α-AlF3, boron atom occupying an aluminum lattice site by r2SCAN meta-GGA => d_min(B–F), q = +1 1.38 Å, distance of the B atom from the lattice site, charge +1 0.62 Å, d_min(B–F), q = 0 1.39 Å, distance of the B atom from the lattice site, charge 0 0.56 Å, d_min(B–F), q = -1 1.47 Å, distance of the B atom from the lattice site, charge -1 0.57 Å